Computed values

[SevenNet-0 (machine-learned potential)] Y4Cu3AgSn2 [No. 8] (remark: doubtful: the cell and its end members may not have kept one structure): ΔH_mix relative to Y2Cu2Sn (Cmmm) and Y2Ag2Sn (Cmmm) = 12.04 meV atom⁻¹